Simulation summary

SrZrO2Te (P4/mmm) by r2SCAN+D3(BJ) -> heat of formation -2.45 eV/atom
Ag₂CoSn (Pm, no. 6), ferromagnetic order by WC (remark: doubtful: it includes the strain energy of another functional's geometry) -> heat of formation 0.21 eV/atom
ScAsGa₄Al₂N₈ (I4̄m2, no. 119) by PET-OMAD-S (machine-learned potential) -> heat of formation -0.69 eV/atom
Zn₃GeSe₄, 2D form by MACE-MPA-0 (machine-learned potential) -> heat of formation -0.16 eV/atom
CsPbCl3 (Pnma) by PW91 -> heat of formation -1.76 eV/atom
Mg4Se3Te (P3m1) by PBEsol -> heat of formation -1.11 eV/atom
ordered BaS₀.₅Te₀.₅ (R3̄m, no. 166) by SCAN (remark: doubtful: it includes the strain energy of another functional's geometry) -> heat of formation -2.20 eV/atom
ZrTi2VS8 (P2/m) by SevenNet-0 (machine-learned potential) -> heat of formation -1.10 eV/atom